gaseous ZnCl2, name: zinc dichloride by G0W0@ωB97X-D3(BJ)//ωB97X-D3(BJ) (remark: not checked against measurements) => E$_B$ of occupied level 8 (numbered from the HOMO, degenerate levels grouped) 25.4 eV
amorphous TiSi2O6, reaction Si-O + NH3 → Si-NH2 + H-O of one molecule with one Si-O bond, at one 1.6 Å bond picked as typical, with the attacked Si bonded to 4 O, and the leaving O to 1 Si and 2 Ti at angles of 100° and 151° to the bond by r²SCAN on r²SCAN+rVV10 geometries (remark: not checked against measurements; a learned potential made the glass; other bonds change too; the search is unsure in glasses with a metal; includes a lasting rearrangement of the glass) => energy of the unreacted molecule adjacent to the bond vs. the isolated molecule and guest-free glass -0.11 eV
CH$_3$OH* → CH$_3$* + OH* on Ru(0001) precovered with 11.8 F atoms/nm², cell cross-section 1.02 nm^2 by rev-vdW-DF2 => transition-state C–O bond length for the bond being broken 2.16 Å, rigid-slab imaginary frequency at the first-order saddle point, given as a positive number 286 cm⁻¹, q$_{ads}$(TS), net Bader charge 0.08 e, ZPE correction to E$_a$,fwd -0.11 eV
three-coordinate Ge site (all three neighbors Si) close to the interface in SiO$_2$-covered unstrained Si$_{0.75}$Ge$_{0.25}$(001), 0.5 Å into the Si0.75Ge0.25 from interface 2, total charge 0, reaction: Ge• + NH3 → Ge-NH2 + H by r²SCAN + transition-state theory with a kT/h prefactor (remark: one path at one site in one model; the bonds that change differ from those named; the released atom ends up bonded, not free; the products have a lower arrangement; not checked against measurements) => log10(k$_{rev}$/s⁻¹) with zero-point energy correction at 125 °C 8.7, log10(k$_{rev}$/s⁻¹) with zero-point energy correction at 400 °C 10.7
amorphous indium gallium zinc oxide with an atomic ratio of In:Ga:Zn = 5:1:3, O atom (bonded to 1 In, 1 Ga and 1 Zn; 2.67 Å from the defect) at an O vacancy holding one H (charge +1; as H on metal; the missing O was bonded to 1 In, 1 Ga and 1 Zn; nearest metals Ga at 1.7 Å, Zn at 1.8 Å, In at 2.3 Å, Zn at 3.4 Å and In at 3.5 Å) by LAK on r²SCAN geometries (remark: such values missed their lab check; a learned potential made the glass) => ¹⁷O C_Q 3.93 MHz
tetragonal rutile tin dioxide, Ga–Ga defect pair ($\mathrm{Ga_{Sn}}$–$\mathrm{Ga_{Sn}}$), charge -1, spin 1/2, about Cs symmetry, nucleus: Sn with 6 O at 2.05 to 2.09 Å, 3.76 Å from the atom with the most spin by r²SCAN on HSE06 geometries => Voronoi spin population of the atom -0.001 electrons
reaction Hf(N(CH3)2)3(Cp)* → Hf(N(CH3)2)2(Cp)* + N(CH3)2* on Si-terminated HfSi(210) (axes b < c < a) by RPBE//rev-vdW-DF2 (remark: DFT didn't follow the whole path) => transition-state energy referenced to the vapor-phase reactant 1.17 eV
amorphous In-Ga-Zn oxide (In:Ga:Zn = 2:1:2), In atom (bonded to 6 O; 3.66 Å from the defect) at an O vacancy holding one H (charge +1; as H on metal; the missing O was bonded to 1 Ga and 3 Zn; nearest metals Zn at 2.0 Å, Zn at 2.2 Å, Ga at 2.3 Å, Zn at 2.7 Å and Zn at 3.3 Å) by r2SCAN meta-GGA (remark: not checked against measurements; a learned potential made the glass; without the cell's charged background, about 0.2 eV higher per unit of positive charge; with the core hole its sign may differ) => In 1s binding energy shift without final-state effects, relative to the In average in the defect-free film -0.39 eV, initial-state indium 1s core-electron binding energy minus that of the same atom without the defect -0.01 eV
dissociation of adsorbed CH$_3$F into adsorbed CH$_3$ and F on Mo/Si-terminated tetragonal MoSi$_2$(110) by rev-vdW-DF2 => transition-state C–F bond length for the bond being broken 2.01 Å, rigid-slab imaginary frequency at the first-order saddle point, given as a positive number 377 cm⁻¹, q$_{ads}$(TS), net Bader charge -0.39 e, ZPE correction to E$_a$,fwd -0.14 eV
TiN(111) with a mixed O/OH termination (O:OH = 2:1) filling all sites of the next N layer, C atom (in C2H5Zn; bonded to 3 H and C) of the adsorbed product of the step O-H* + ZnEt2 → O-ZnEt* + C2H6, areal coverage of 1.08 per square nanometer by r²SCAN ΔSCF on r²SCAN+rVV10 geometries (remark: its lab check passed, but had no case like this; an idealized termination; the product may have lower forms; the hole is probably overscreened in this small cell) => C 1s binding energy (referenced to the Fermi level, calibrated to one measured line) 285.69 eV
β-Si$_3$N$_4$(0001) surface with 6.0 NH$_2$ groups and 6.0 NH groups per nm², etch step (*N)2(*NH)Sn(NH2) + HCl(g) → (*N)2(*NH)SnCl + NH3(g) (HCl replacing NH2; Sn in place of the reacting Si atom), supercell cross-section 1.50 nm² by HSE06-D3(BJ)//r²SCAN+rVV10 (remark: r2SCAN+rVV10 missed its lab check on barriers; a higher saddle may lie on the way; the saddle covers only a later part of the step) => E$_{act}$ (measured from the beginning of the reaction pathway) 0.28 eV, transition-state energy relative to the separated reactants -0.82 eV
inward diffusion of P at the Si-terminated IrSi(011) surface, axes b < a < c, 1.3 P atoms/nm², from its most stable site on the surface to that up to 2.15 Å deep by rev-vdW-DF2 + harmonic transition-state theory (remark: not checked against measurements; a lower route may have been missed; the saddle leads to a state with a displaced host atom) => log₁₀(k/s⁻¹) at 200 °C -13.8, log₁₀(k/s⁻¹) at 300 °C -9.2, log₁₀(k/s⁻¹) at 400 °C -6.0
amorphous In-Ga-Zn oxide (In:Ga:Zn = 5:1:6), In atom (with a share of the trapped electrons; neighbours O at 2.08, 2.16 and 2.55 Å; nearest metal Zn at 2.50 Å; 3.32 Å from the defect) at an O vacancy holding one H (charge -1; as H on metal; the missing O was bonded to 3 In and 1 Zn; nearest metals Zn at 1.7 Å, In at 1.9 Å, In at 2.7 Å, Zn at 3.1 Å and In at 3.2 Å) by r2SCAN meta-GGA (remark: a learned potential made the glass; metals trap two of the electrons, and in HSE06 such forms are almost never as stable as charge +1) => change in atomic-sphere s occupancy Δn$_s$ (same atom, with the defect minus without) 0.26
monoclinic P21/c Hf$_{0.5}$Zr$_{0.5}$O$_2$ with 3.12% cation-site Zn doping and 1.56% of O sites vacant for charge compensation, epitaxially strained to the (111) plane of the polar phase at +2% biaxial strain, in its own lowest-energy orientation, single Zr$_{16}$Hf$_{15}$ZnO$_{63}$ SQS by DFT (PBEsol) (remark: not checked against measurements) => relative energy with respect to the ferroelectric Pca2_1 film -19.1 meV per formula unit
reaction RhCp(CO)2* → RhCp(CO)* + CO* on Rh(211) precovered with 7.9 O per nm², cell cross-section 1.78 nm^2 by harmonic transition-state theory on rev-vdW-DF2 (remark: this method missed its lab check on clean surfaces' barriers; the layer rearranges into a higher form than its reference, and a lower one may exist; an adsorbate's ring lies on the surface, and has nearly left its metal; the barrier may be too high, as the path starts above the reactants' lowest state; may be too fast, as any rise to the separated fragments isn't counted) => log10(k$_1$/s⁻¹), forward step, T = 200 °C 7.5, log10(k$_1$/s⁻¹), forward step, T = 300 °C 8.4, log10(k$_1$/s⁻¹), forward step, T = 400 °C 9.1
Mo substituting for Al at the Σ3 (112)[1$\bar{1}$0] symmetric tilt grain boundary of L1₂ Al$_3$Sc, boundary loaded with 0.61 solute atoms per nm² by r2SCAN meta-GGA => minimum Mo-Al distance 2.61 Å, minimum Mo-Sc distance 3.03 Å, Bader-analysis charge state of the molybdenum solute (negative = electrons gained) -1.73 e, expansion normal to the boundary relative to the clean boundary 0.02 Å
a-InGaO (In:Ga = 1:5), O atom (bonded to 3 In and 1 Ga; 3.07 Å from the defect) at interstitial H (charge -1; as H on metal; nearest metals Ga at 1.5 Å, Ga at 2.7 Å, Ga at 2.9 Å, In at 3.2 Å and Ga at 3.3 Å) by HSE06 on r²SCAN geometries (remark: such values missed their lab check; a learned potential made the glass; usually not the lowest form at this charge; includes a lasting rearrangement of the glass; the sign means little, as η is near 1) => ¹⁷O C_Q 1.54 MHz
the product complex of the gas-phase ligand exchange Nb(CH3)Cl4 + Al(CH3)3 → Nb(CH3)2Cl3 + Al(CH3)2Cl, singlet by ωB97X-D3(BJ) => Al–Cl separation for the bond created by the reaction 2.28 Å, aluminum-chlorine bond order from Mayer analysis for the bond that the reaction forms 0.62
reaction TiCpCl3* + SiCl3* → TiCpCl2* + SiCl4* on Si/Ti-terminated Ti5Si3(0001) by optB88-vdW//rev-vdW-DF2 (remark: this method puts whole depositions too far uphill; the program warned about an electronic state; an adsorbate's ring lies on the surface, and has nearly left its metal) => Δ$_r$E for separately adsorbed species -0.01 eV
α-alumina (R$\bar{3}$c, No. 167), Cu–La defect pair ($\mathrm{Cu_{i}}$–$\mathrm{La_{Al}}$), charge +3, spin 1, about C1 symmetry, nucleus: Cu with 6 O at 1.87 to 1.93 Å and 1 Al at 2.27 Å, part of the defect and with the most spin by PBEsol on HSE06 geometries (remark: transition-metal guests' couplings missed their lab check; much of the isotropic part may be the PAW potential's error; the orbital term is left out, and may be large) => A$_{iso}$(⁶³Cu) -170 MHz
zinc-blende AlP (F-43m), Rh on Al's site, in the growth that favours it most, with chemical potentials relative to the elements of -1.3 eV for Rh and -1.03 eV for Al by r²SCAN with HSE06 band edges (remark: not checked against measurements) => charge-state +2 formation energy (E$_F$ at the VB maximum) 1.48 eV, charge-state 0 formation energy (E$_F$ at the VB maximum) 2.61 eV, charge-state -1 formation energy (E$_F$ at the VB maximum) 4.27 eV, charge-state -2 formation energy (E$_F$ at the VB maximum) 6.66 eV, formation energy ΔE$_f$ with the Fermi level at the center of the bandgap 2.61 eV
(110) face of bare tantalum, ordered monolayer of the phosphonic acid C6H7O3P (R-PO(OH)2 → RPO3* + H2, R = phenyl), surface density 5.21 molecules per nm², 2 in each cell by BEEF-vdW on rev-vdW-DF2 geometries (remark: not checked against measurements) => reaction energy per molecule relative to the uncoated surface and gas-phase molecules (negative = favorable) -3.19 eV, bare-substrate work function 5.01 eV
elementary step Cu(CH$_3$CH(CH$_2$)CH$_3$)* -> Cu* + CH$_3$CH(CH$_2$)CH$_3$* over Al/Cu-terminated η2-CuAl(001), axis setting b < c < a by optB88-vdW//rev-vdW-DF2 (remark: the same calculation in rev-vdW-DF2 missed its lab check) => activation energy (E$_a$) relative to the adsorbed reactant state 0.62 eV
amorphous Ga-Zn oxide (Ga:Zn = 5:1), O atom (bonded to 2 Ga and 1 Zn; 3.05 Å from the defect) at an O vacancy holding two H (charge +2; as one H on metal and a hydroxyl; the missing O was bonded to 3 Ga; nearest metals Ga at 1.8 Å, Ga at 1.8 Å, Ga at 2.5 Å, Ga at 3.3 Å and Ga at 3.4 Å) by r2SCAN meta-GGA (remark: not checked against measurements; a learned potential made the glass; without the cell's charged background, about 0.2 eV higher per unit of positive charge; with the core hole its sign may differ) => O 1s binding energy shift without final-state effects, relative to the O average in the defect-free film 0.70 eV, initial-state oxygen 1s core-electron binding energy minus that of the same atom without the defect 0.12 eV
HfO$_2$($\bar{1}$11) (monoclinic, fluorinated surface, 18.3 F/nm²), ligand transfer F* + SiCl(CH3)3 → Cl* + SiF(CH3)3, which hands Cl to a top Hf atom (originally bonded to 5 F and 3 O), 1.31 nm^2 surface supercell by transition-state theory on r²SCAN+rVV10 (remark: this method missed its lab check on barriers; a lower path may exist; a surface atom is also pulled from its site; the starting site has a lower form; the surface is metastable, as it has a lower form) => log10 of the gas-surface reaction rate per open site in s⁻¹ at 1 Torr and 150 °C, gas phase as the initial state -12.1, log10 of the gas-surface reaction rate per open site in s⁻¹ at 1 Torr and 250 °C, gas phase as the initial state -9.8, log10 of the gas-surface reaction rate per open site in s⁻¹ at 1 Torr and 350 °C, gas phase as the initial state -8.2, log10(k/s⁻¹) from the adsorbed state at 150 °C -6.9, log10(k/s⁻¹) from the adsorbed state at 250 °C -3.4, log10(k/s⁻¹) from the adsorbed state at 350 °C -1.0
reaction Ni(CH2CHCH2)(Cp)* → Ni(Cp)* + CH2CHCH2* on Ni-terminated δ-Ni2Si(100) (axes b < a < c) precovered with 13.4 Si per nm², cell cross-section 1.05 nm^2 by optB88-vdW//rev-vdW-DF2 (remark: the same calculation in rev-vdW-DF2 missed its lab check on clean surfaces' barriers; the surface itself rearranges) => activation energy (E$_a$) relative to the adsorbed reactant state 0.10 eV, transition-state energy referenced to the vapor-phase reactant -2.23 eV
a Si vacancy near the interface of SiO2 on Si(111), 0.7 Å into the Si from interface 2, at a site bonded to 1 O + 3 Si by HSE06 hybrid DFT (remark: one site in one model) => total spin moment in charge state +1 1 μB, shortest distance between neighbouring atoms across the vacancy, O-Si, charge state +1 1.71 Å, Hirshfeld spin moment of the Si atom carrying the most spin, charge state +1 0.37 μB
SiH3SiHSiH3 adsorbed on Si-terminated MnP-type RhSi(011) (axes b < a < c) precovered with 4.4 PF3 per nm², 1.58 nm² cell by rev-vdW-DF2 (remark: an adsorbed state may be short-lived) => shortest adsorbate-surface Si-Si bond length 2.41 Å, length of the longest Si-H bond within the adsorbed species 1.55 Å, maximum Si–Si bond distance in the adsorbate 2.37 Å
Li atom occupying an Ru site in amorphous Ru$_{70}$Ta$_{30}$, site average by r2SCAN meta-GGA (remark: this method missed its lab check; a learned potential made the glass; only 2 sites gave a value; sites were chosen for an easy hop of the host's atom) => vacancy-assisted diffusion activation energy measured from the Ru self-diffusion value (difference of migration barriers, less the binding to the vacancy) -0.49 eV
Cl/Si(100)-(2×1) with Cl-Si-Si-Cl dimers, etch step Cl2(g) → Cl (held as an anion, near the surface but with no covalent bond to it) + Cl (on the site's own Si and its neighbour Si), with the surface's Si-Si (the named bond) parted (the first reaction of Cl2 near the Si-Si dimer bond of (*Si)2(*SiCl)SiCl; biaxially strained by -2%), supercell cross-section 1.14 nm² by r²SCAN+rVV10 (remark: its k-points omit Γ, so the gap may be too wide) => calculated E$_{gap}$ (thin slab, incl. surface states, before reaction) 1.44 eV, calculated band gap of the thin slab at the transition state, including surface states 1.02 eV, calculated band gap of the thin slab with adsorbed products, including surface states 0.90 eV
A-lanthanum oxide, $\mathrm{Zr_{i}}$ diffusion, path: the lowest for long-range travel within one plane, charge +2 by HSE06 hybrid DFT (remark: not checked against measurements) => migration energy 2.07 eV
the reaction CH3C(C)NH* → CH3CNH* + C* on Pt(111) by optB88-vdW//rev-vdW-DF2 (remark: the same calculation in rev-vdW-DF2 missed its lab check) => activation energy (E$_a$) relative to the adsorbed reactant state 1.05 eV